{"formula": "Mg3MnO2(BO3)2", "sg": "C2/m", "xc": "r²SCAN+U", "energy above hull [meV/atom]": 0.0, "density [g/cm³]": 3.52}
{"formula": "BiIn2Te4", "sg": "P4/nnc", "xc": "r²SCAN+rVV10", "volume [Å³/atom]": 36}
{"formula": "Y3InC", "sg": "Pm-3m", "case": "holes", "xc": "HSE06 + SOC", "Seebeck coefficient at 900 K (doping 1e+18 per cm³) [μV/K]": -20, "Seebeck coefficient at 900 K (doping 1e+19 per cm³) [μV/K]": -18, "Seebeck coefficient at 900 K (doping 1e+20 per cm³) [μV/K]": 7, "Seebeck coefficient at 900 K (doping 1e+21 per cm³) [μV/K]": 92}
{"formula": "Al2O7Sb2Sr", "sg": "R32", "xc": "r2SCAN meta-GGA", "largest Pockels coefficient [pm/V]": 1.03, "largest n3r [pm/V]": 6.40, "largest n3r over the permittivity along the field [pm/V]": 0.73}
{"formula": "BaZn2Sn2", "sg": "P4/nmm", "xc": "r2SCAN meta-GGA", "thermal pressure at 300 K (a) [MPa/K]": 2.8, "thermal pressure at 300 K (b) [MPa/K]": 2.8, "thermal pressure at 300 K (c) [MPa/K]": 2.5}
{"formula": "HgTe2Zn", "sg": "Pna21", "xc": "r²SCAN+rVV10", "rms displacement along one axis at 0 K (Hg) [Å]": 0.047, "rms displacement along one axis at 0 K (Zn) [Å]": 0.051, "rms displacement along one axis at 0 K (Te) [Å]": 0.041}
{"formula": "GaO6ScTe", "sg": "P-31c", "case": "calculated at 300 K", "xc": "r2SCAN meta-GGA", "cubic forces at classical thermal displacements percent of harmonic": 13, "four phonon percent of heat carrying phonons scattering": 2, "tunnelling percent of conductivity": 3}
{"formula": "BeO4Zn3", "sg": "Pmn21", "xc": "r2SCAN meta-GGA", "highest polar longitudinal frequency [cm-1]": 811}